Calculations on titanium mononitride (Fm-3m) (uniaxial tension along [111] superimposed on a constant hydrostatic pressure of 4 GPa, other stress components relaxed, stress and strain relative to the hydrostatic state) with r2SCAN meta-GGA (remark: past the first instability in r2SCAN) yield a min. Ti-N distance at max. stress (neighbors defined at zero strain) of 2.39 angstrom and a maximum Ti–N bond length at peak stress (bonds as defined in the unstrained crystal) of 2.39 angstrom. With PBE0-D3(BJ), we obtain for gaseous Ti(NMe2)4(py) (py: pyridine) a d_min(Ti-N), central atom to ligand of 1.912 angstrom, a longest center-to-ligand Ti-N distance of 2.449 angstrom, an intrinsic atomic orbital charge on the central Ti of 1.33 e and a QTAIM charge on the central Ti of 2.15 e. Calculations on gaseous Ti(NH2)3(NMe2)⁻ (doublet, anion of: triamido(dimethylamido)titanium) with ωB97X-D3(BJ) yield a shortest distance from the central titanium atom to a ligand nitrogen atom of 1.996 angstrom, a longest center-to-ligand Ti–N distance of 2.005 angstrom, a smallest ∠(N–Ti–N) of 105 ° and a widest N–Ti–N angle of 117 °.